Calculations on Sc2TiGeO7 (Cm, #8) with rigid-ion Morse (force field) (remark: doubtful: the cell and its end members may not have kept one structure) yield an alloy formation enthalpy from the C2/m parent compounds Sc2Ge2O7 and Sc2Ti2O7 of 0.817 meV atom⁻¹.